DFT results

DD-RSH-CAM run on BaSn2O3 (C2/c), K on Ba's site finished: transition level above valence band (0/-1) = 0.04 eV, transition level below conduction band (0/-1) = 2.07 eV